compound	space group	system	functional	remark	result
rutile SnO2	P42/mnm	Ni on Sn's site, in its lowest form at each charge	DD-r2SCAN	not checked against measurements	relaxation volume (charge 0) -10.5 Å³; slope of the formation energy with tensile biaxial strain in the (001) plane (charge 0) 156 meV/%; slope of the formation energy with tensile strain under uniaxial stress along [100] (charge 0) 31 meV/%
HfZrO4	Pc	Sr on Hf's site next to Ta on Hf's site, an ordered alloy, in its lowest form at each charge	DD-r2SCAN	the spin is unsure; the pair may not be bound; not checked against measurements	relaxation volume (charge -3, Fermi level at the valence band top) 15.9 Å³; relaxation volume (charge -3, Fermi level at the conduction band bottom) 9.4 Å³; slope of the formation energy with tensile biaxial strain in the (001) plane (charge -3, Fermi level at the valence band top) -202 meV/%; slope of the formation energy with tensile strain under uniaxial stress along [100] (charge -3, Fermi level at the valence band top) -12 meV/%
theta-Al2O3	C2/m	point defect K(i), in the lowest form on its migration path	DFT-PBEsol	not checked against measurements	relaxation volume (charge +1, Fermi level at the valence band top) 18.1 Å³; relaxation volume (charge +1, Fermi level at the conduction band bottom) 25.2 Å³
rhombohedral LaAlO3	R-3c	interstitial Mn, in the lowest form on its migration path	DFT-PBEsol	rough, as the host's stress is far from linear; a rival form or path lies close; not checked against measurements	relaxation volume (charge 0) 12.6 Å³
GaN	-	Ca(Ga)–Mg(Ga) complex, in its lowest form at each charge	DD-r2SCAN	the pair may not be bound; not checked against measurements	relaxation volume (charge -2, Fermi level at the valence band top) 14.6 Å³; relaxation volume (charge -2, Fermi level at the conduction band bottom) 2.6 Å³; slope of the formation energy with tensile biaxial strain in the (001) plane (charge -2, Fermi level at the valence band top) -300 meV/%; slope of the formation energy with tensile strain under uniaxial stress along [100] (charge -2, Fermi level at the valence band top, minimum over orientations) -102 meV/%; slope of the formation energy with tensile strain under uniaxial stress along [100] (charge -2, Fermi level at the valence band top, maximum over orientations) -100 meV/%
MgO	-	Na(Mg)–Na(Mg) complex, in its lowest form at each charge	DD-r2SCAN	the pair may not be bound; not checked against measurements	relaxation volume (charge -2, Fermi level at the valence band top) 12.2 Å³; relaxation volume (charge -2, Fermi level at the conduction band bottom) -8.6 Å³; slope of the formation energy with tensile biaxial strain in the (001) plane (charge -2, Fermi level at the valence band top, minimum over orientations) -197 meV/%; slope of the formation energy with tensile biaxial strain in the (001) plane (charge -2, Fermi level at the valence band top, maximum over orientations) -190 meV/%; slope of the formation energy with tensile strain under uniaxial stress along [110] (charge -2, Fermi level at the valence band top, minimum over orientations) -103 meV/%; slope of the formation energy with tensile strain under uniaxial stress along [110] (charge -2, Fermi level at the valence band top, maximum over orientations) -82 meV/%
m-ZrO2	-	Ge(Zr)–La(Zr) complex, in its lowest form at each charge	DFT-HSE06	the pair may not be bound; not checked against measurements	relaxation volume (charge -3, Fermi level at the valence band top) 25.8 Å³; relaxation volume (charge -3, Fermi level at the conduction band bottom) 27.5 Å³; slope of the formation energy with tensile biaxial strain in the (001) plane (charge -3, Fermi level at the valence band top) -383 meV/%; slope of the formation energy with tensile strain under uniaxial stress along [100] (charge -3, Fermi level at the valence band top) -246 meV/%
alpha-quartz SiO2	P3221	C(O)–Zr(Si) complex, in its lowest form at each charge	DFT-HSE06	depends on the cell's size; energies and stresses disagree on it; not checked against measurements	relaxation volume (charge +2, Fermi level at the valence band top) 3.5 Å³; relaxation volume (charge +2, Fermi level at the conduction band bottom) 37.1 Å³
cuprite (Cu2O)	-	Cl(O)–V(O) complex, in its lowest form at each charge	HSEsol	not checked against measurements	relaxation volume (charge -1, Fermi level at the valence band top) -11.9 Å³; relaxation volume (charge -1, Fermi level at the conduction band bottom) -15.5 Å³; slope of the formation energy with tensile biaxial strain in the (001) plane (charge -1, Fermi level at the valence band top, minimum over orientations) 11 meV/%; slope of the formation energy with tensile biaxial strain in the (001) plane (charge -1, Fermi level at the valence band top, maximum over orientations) 51 meV/%; slope of the formation energy with tensile strain under uniaxial stress along [110] (charge -1, Fermi level at the valence band top, minimum over orientations) -45 meV/%; slope of the formation energy with tensile strain under uniaxial stress along [110] (charge -1, Fermi level at the valence band top, maximum over orientations) 77 meV/%
zinc-blende GaAs	F-43m	interstitial Pt, in its lowest form at each charge	DFT-r2SCAN	-	relaxation volume (charge 0) 17.5 Å³; slope of the formation energy with tensile biaxial strain in the (001) plane (charge 0) -91 meV/%; slope of the formation energy with tensile strain under uniaxial stress along [110] (charge 0, minimum over orientations) -46 meV/%; slope of the formation energy with tensile strain under uniaxial stress along [110] (charge 0, maximum over orientations) -43 meV/%
hafnon (HfSiO4)	-	N(O)–Si(Hf) complex, in its lowest form at each charge	DD-r2SCAN	not checked against measurements	relaxation volume (charge 0) -10.3 Å³
beta-Si3N4	P63/m	Al on Si's site next to Mg on Si's site, in its lowest form at each charge	DFT-HSE06	the pair may not be bound; not checked against measurements	relaxation volume (charge -2, Fermi level at the valence band top) 14.7 Å³; relaxation volume (charge -2, Fermi level at the conduction band bottom) 10.3 Å³